Simulation summary

Formula, Space group, Method, Result
La6AuZn2, #69, r2SCAN, zinc electric field gradient (Vzz) -1.89 ×10²¹ V/m²; Zn-site field-gradient asymmetry parameter 0.17; Zn NQCC (absolute value) 5.59 MHz; position of the highest-frequency peak in the zinc NQR spectrum 1.67 MHz
C7H9ClN4O4S, #2, r2SCAN+rVV10, sulfur electric field gradient (Vzz) 20.8 ×10²¹ V/m²; S-site field-gradient asymmetry parameter 0.63; S NQCC (absolute value) 35.0 MHz; position of the highest-frequency peak in the sulfur NQR spectrum 18.6 MHz; chlorine electric field gradient (Vzz) -0.42 ×10²¹ V/m²; Cl-site field-gradient asymmetry parameter 0.81
Ca2Fe6P5, #139, r2SCAN, calcium electric field gradient (Vzz) 0.76 ×10²¹ V/m²; Ca-site field-gradient asymmetry parameter 0.95; Ca NQCC (absolute value) 0.749 MHz; position of the highest-frequency peak in the calcium NQR spectrum 0.145 MHz
SrAcVO4, #107, r2SCAN+U, strontium electric field gradient (Vzz) -3.13 ×10²¹ V/m²; Sr-site field-gradient asymmetry parameter 0.00; Sr NQCC (absolute value) 23.1 MHz; position of the highest-frequency peak in the strontium NQR spectrum 3.85 MHz; actinium electric field gradient (Vzz) -24.2 ×10²¹ V/m²; Ac-site field-gradient asymmetry parameter 0.00